Sc2PdSi3 in Cm
functional: r²SCAN
product of resistivity and electron mean free path along the least favourable axis: 33.8 ×10⁻¹⁶ Ω m²

AgInGa11 in C2/m
functional: r²SCAN
Bader partial charge averaged over Ag sites: -0.34 e
Bader partial charge averaged over In sites: 0.31 e
Bader partial charge averaged over Ga sites: 0.00 e

Hg2Tl7 in P-3m1
functional: r²SCAN
hyperbolic window width: 0.00 eV
mean imaginary part of the interband dielectric function from 800 to 2500 nm: 55

zinc orthotellurate in C2/c
functional: r²SCAN
mean atoms-in-molecules (AIM) basin volume for Zn: 9.7 Å³
mean atoms-in-molecules (AIM) basin volume for Te: 8.5 Å³
mean atoms-in-molecules (AIM) basin volume for O: 12.6 Å³

potassium nickel(IV) periodate in P312
functional: r²SCAN
E above hull: 0.0 meV per atom
cohesive energy (E_coh): 3.51 eV per atom
mass per unit volume: 4.12 g/cm3
SOC-corrected formation energy: -0.855 eV per atom

Fe4Pt5 in I4/mmm
functional: r²SCAN
electronic density of states N(E_F) with SO coupling: 0.75 per eV per atom
binding energy per atom relative to free atoms (SOC included): 5.14 eV per atom

titanium in Ibam
functional: r²SCAN
mean imaginary part of the interband dielectric function from 800 to 2500 nm: 40

CsHgCo2Br8 in R-3
functional: r2SCAN+U+rVV10
Bader partial charge averaged over Cs sites: 0.86 e
Bader partial charge averaged over Hg sites: 0.80 e
Bader partial charge averaged over Co sites: 1.09 e
Bader partial charge averaged over Br sites: -0.48 e